Simulation summary

| crystal | symmetry | case | functional | result |
|---|---|---|---|---|
| Nb2SrO6 | P-31m | -2.4% equibiaxial strain in (0001), other strain components zero | SevenNet-0 (machine-learned potential) | strain energy Es 15.81 meV atom⁻¹; average in-plane normal stress (+ tensile, − compressive) -7.375 GPa |
| AgGe2Te3 | C2/c | -2% biaxial strain in the (010) plane | PBEsol | electronic DOS in a window of about ±0.4 eV centered on the Fermi energy 0.409 states/eV per atom; strain energy Es 6.608 meV atom⁻¹; average in-plane normal stress (+ tensile, − compressive) -2.120 GPa |
| C6N6O3 | P21 | +0.75% biaxial strain in the (001) plane | r²SCAN+D3(BJ) | strain energy Es 0.102 meV atom⁻¹; average in-plane normal stress (+ tensile, − compressive) 0.110 GPa |
| Sn2MgPb2Se5 | R-3m | - | r2SCAN | volume per atom 26.9 Å3/atom |